DFT results

r2SCAN on PBEsol geometries run on Ru (#194), random substitution of ruthenium by phosphorus, N_defects/N_sites = 12.0/100 finished: electronic density of states at the Fermi energy, N(EF) = 0.78 states/(eV atom)
r2SCAN on r2SCAN+rVV10 geometries run on B- and P-doped silica glass with B:P:Si = 3:2:14 (simulated as Si28B6P4O75), reaction P-O + NH3 → P-NH2 + H-O of one molecule with one P-O bond, at one 1.58 Å bond picked for a low transition state and for a low product, with the attacked P bonded to 4 O, and the leaving O to 1 P and 1 Si at an angle of 122° to the bond (remark: the same calculation in r2SCAN+rVV10 missed its lab check on reaction energies; the glass is a bond-switching model; other bonds change too) finished: ΔEr with respect to the isolated gas molecule and the empty glass host (exothermic if < 0) = -0.45 eV
harmonic transition-state theory on rev-vdW-DF2 run on *Al(CH3)F → *AlF + *CH3 on the Al-terminated (110) facet of Al3Ta (remark: this method missed its lab check on barriers; the saddle has no imaginary mode on a rigid slab) finished: log₁₀ of the forward rate constant kf (s⁻¹) at 200 °C = 3.7, log₁₀ of the forward rate constant kf (s⁻¹) at 300 °C = 5.4, log₁₀ of the forward rate constant kf (s⁻¹) at 400 °C = 6.5, log10 of the backward rate constant in site⁻¹ s⁻¹ at 300 °C and unit coverages = 11.4
HSE06 on r2SCAN geometries run on amorphous InGaZnO4 cooled from the melt at 3 K/ps, O atom (neighbours Ga at 1.86 Å (which has 4 O), Ga at 1.99 Å (5 O), In at 2.23 Å (5 O), In at 2.28 Å (5 O); 2.23 Å from the defect) at an O vacancy holding one H (charge -1; as H on metal; the missing O was bonded to 3 In; nearest metals In at 1.6 Å, In at 2.1 Å, In at 2.2 Å, Ga at 2.9 Å and Ga at 3.5 Å) (remark: such values missed their lab check; a learned potential made the glass; metals trap two of the electrons, and in HSE06 such forms are almost never as stable as charge +1) finished: electric quadrupole coupling constant C_Q of the O-17 nucleus = -3.12 MHz, EFG asymmetry parameter η = 0.62